First-principles data

At the DFT (PBEsol) level, SnPbGeSi (Pmm2) (1 + 1 superlattice) shows a mean Pb–neighbor distance (4 nearest neighbors) of 2.686 Å.
At the DFT (PBE) level, MgPb2ZnTe4 (#8) shows a mean Pb–neighbor distance (4 nearest neighbors) of 3.215 Å.